Computed values

## ordered In₀.₂₅Ga₀.₇₅As₀.₁₂₅P₀.₃₇₅Sb₀.₅ in Fmm2
B1WC results
remark: doubtful: it includes the strain energy of another functional's geometry
excess enthalpy over a mechanical mixture of P4̄m2 InGa₃P₂Sb₂ and P4̄m2 InGa₃As₂Sb₂: 0.643 meV atom⁻¹

## ScAl4N5 in Cm, neutral Sc-on-Al antisite (site 3 of 4), 50-atom cell
r²SCAN results
mean outward relaxation of the nearest neighbours around the defect: 0.152 Å
maximum atomic displacement in the host lattice: 0.166 Å